Crystal & Symmetry & System & Functional & Result \\
\hline
L12 TaCo3 & Pm-3m & - & DFT (r2SCAN) & magnetic moment 0.5 μ_B/atom \\
fluorite-type SrCl$_2$ & - & (211) facet & DFT (r2SCAN) & surface energy σ 0.3 J m⁻² \\